Calculated properties

With DFT (PBE), we obtain for the (010) surface plane of orthorhombic WGeSi [Cmmm] (4.0 Å film) an electron work function of 4.46 eV.